First-principles data

According to MACE-MPA-0 (machine-learned potential), Zn2Hg2STe3 in R3m has an elastic modulus C44 of 14.98 GPa, a νH of 0.320, a polycrystalline longitudinal elastic wave velocity vl of 3.176 km/s, a vt (polycrystal) of 1.635 km/s and a Debye characteristic temperature from elastic data of 173.9 K.

At the PET-OMat-S (machine-learned potential) level, C6NbTi5 in P-3m1, No. 164 shows an elastic modulus C44 of 177.2 GPa, a νH of 0.228, a polycrystalline longitudinal elastic wave velocity vl of 9.415 km/s, a vt (polycrystal) of 5.591 km/s and a Debye characteristic temperature from elastic data of 844.0 K.